Computed values

orthorhombic AuCu2Al (space group Pmmm, orthorhombic) by vdW-DF2 (remark: doubtful: it relaxed to a cell whose proportions differ from the given one's by over 8%) -> incompressibility 99 GPa
antifluorite Li2S by PBE -> highest Γ-point phonon frequency of the simulation cell 498.6 cm-1
monoclinic Mg2ZnCl6 (space group C2/m, monoclinic), isolated sheet, 1 monolayer by PBE+D3 -> electron affinity (EA) 3.06 eV
GeCrTe3 (space group R-3), sheet, 1 layer by PBE+D3(BJ) -> cleavage energy E_cl 0.44 J m-2
(001)-oriented tetragonal LiCoAs surface (space group P4/nmm, tetragonal), 18.2 Å thick layer by LDA (VWN) (remark: doubtful: it includes the strain energy of another functional's geometry) -> specific surface energy 0.48 J m-2
monoclinic Ru2GaP (space group P21, monoclinic) by PET-OMAD-S (machine-learned potential) (remark: without LO-TO splitting) -> highest optical phonon frequency at Γ 442 cm-1
orthorhombic HfScW2V2 (space group Imm2, orthorhombic) by PBEsol -> electronic density of states near the Fermi level (within about 0.4 eV) 1.502 states/eV per atom
trigonal InGaAlP3 (space group P3m1, trigonal) by MACE-MPA-0 (machine-learned potential) -> incompressibility 81 GPa